First-principles data

Calculations on the (11-20) facet of Ba2IrNiZn6 in R-3m (film thickness 13.2 Å) with HISS (remark: doubtful: it includes the strain energy of another functional's geometry) yield a surface formation energy of 1.0 J/m2.

Calculations on the neutral O vacancy (site 4 of 4) in BiGdO3 in Cm (30-atom supercell, elemental reference states) with r²SCAN yield a defect formation enthalpy ΔH_f of 4.2 eV.